First-principles data

## OH-functionalized amorphous SiO2 (4.1 groups/nm²), reaction O-H* + MgCp2 → O-Mg(C5H5)* + CpH (first ligand exchange), cell area 1.45 nm²
r2SCAN+rVV10 results
remark: not checked against measurements; one patch of a glass that a learned potential made; the reference surface relaxed to a lower form
E(separated products) − E(separated reactants): -0.81 eV
E_rxn at the preferred site among those considered (non-interacting reactants to non-interacting products): -0.89 eV
reaction energy from isolated reactants to adsorbed products (before desorption): -1.51 eV
energy required to desorb the gaseous product: 0.70 eV